First-principles data

[TASK on r2SCAN geometries] Bi-doped Si3Ge (P-4m2, 0.694% of Si sites substituted, 2.5×10²⁰ cm⁻³), ordered alloy, periodic array of neutral dopants, site beside 2 Si and 2 Ge, at the undoped r2SCAN lattice, site symmetry mm2, no spin-orbit coupling (remark: the same calculation in HSE06 missed its lab check; another form is close in energy, and other methods may prefer it): calculated change in E_g on adding as many electrons to the undoped host in jellium = -0.010 eV
[HSE06 (partly with r2SCAN force constants) + T-matrix and Boltzmann transport] tetragonal GeO2, chlorine incorporated on the oxygen sublattice, direction-averaged, q = +1, n_def = 1e20 cm⁻³, carrier-phonon scattering not included (remark: the same calculation in r2SCAN missed its lab check on dopants that give free carriers; the defect's scattering is probably a little low; rough, as an atom is too loosely held to be harmonic): relative reduction in κ_ph (300 K) = 19 %, excess thermal resistivity at 300 K = 4.6 m K/kW